Calculated properties

| compound | space group | functional | hole eff. mass (directional harmonic avg.) [m0] | excess enthalpy over a mechanical mixture of I4mm LaYO₂Te and I4mm LaYO₂Se [meV atom⁻¹] |
|---|---|---|---|---|
| La₂Y₂O₄TeSe | Amm2 | TM | 0.568 | 6.982 |